C–O bond scission of adsorbed CO to C* and O* on Mo(321); harmonic transition-state theory on rev-vdW-DF2 (remark: this method missed its lab check on barriers); log10 of the rate constant of the forward reaction in s⁻¹ at 200 °C: 7.0; log10 of the rate constant of the forward reaction in s⁻¹ at 300 °C: 7.9; log10 of the rate constant of the forward reaction in s⁻¹ at 400 °C: 8.6; log10 of the reverse rate constant in s⁻¹ at 300 °C, per site at unit coverages: -3.4; log10 of the reactive sticking coefficient at 300 °C: 0.0
CH$_{2}$CHCH* → CHCHCH* + H* on Al/Co-terminated CoAl(110); harmonic transition-state theory on rev-vdW-DF2 (remark: this method missed its lab check on barriers); log10 of the rate constant of the forward reaction in s⁻¹ at 200 °C: 9.5; log10 of the rate constant of the forward reaction in s⁻¹ at 300 °C: 10.1; log10 of the rate constant of the forward reaction in s⁻¹ at 400 °C: 10.5; log10 of the reverse rate constant in s⁻¹ at 300 °C, per site at unit coverages: 7.0
reaction Ru(C2H5)Cp(CO)* → Ru(C2H5)(Cp)* + CO* on Ru(0001); harmonic transition-state theory on r2SCAN+rVV10//rev-vdW-DF2 (remark: the same calculation in rev-vdW-DF2 missed its lab check on barriers); log10 of the rate constant of the forward reaction in s⁻¹ at 200 °C: 11.3; log10 of the rate constant of the forward reaction in s⁻¹ at 300 °C: 11.7; log10 of the rate constant of the forward reaction in s⁻¹ at 400 °C: 12.0; log10 of the reverse rate constant in s⁻¹ at 300 °C, per site at unit coverages: 9.1
surface reaction CHCHCHCHC* + O* ⟶ CCHCHCHC* + OH* on the Rh(111) slab; harmonic transition-state theory on rev-vdW-DF2 (remark: this method missed its lab check on barriers); log₁₀(k$_{1}$/s⁻¹), forward step, per site with θ = 1 for each adsorbed reactant, T = 200 °C: 0.3; log₁₀(k$_{1}$/s⁻¹), forward step, per site with θ = 1 for each adsorbed reactant, T = 300 °C: 2.7; log₁₀(k$_{1}$/s⁻¹), forward step, per site with θ = 1 for each adsorbed reactant, T = 400 °C: 4.4; log10 of the reverse rate constant in s⁻¹ at 300 °C, per site at unit coverages: 2.1